First-principles data

Task: estimate the r²SCAN+rVV10 result for the reaction W-O + NH3 → W-NH2 + H-O of one molecule with one W-O bond in amorphous phase of WO3 (at one 1.93 Å bond picked as typical, with the attacked W bonded to 6 O, and the leaving O to 2 W at an angle of 109° to the bond, in the product) (remark: a learned potential made the glass; its cells are open ones, with large voids; the attacked bond doesn't fully break).
Answer: W(attacked)–O(leaving) distance 2.13 Å, distance between the attacked W and the N of the molecule 1.95 Å, d(N_molecule–H_transferred) 2.49 Å and d(O_leaving–H_transferred) 0.99 Å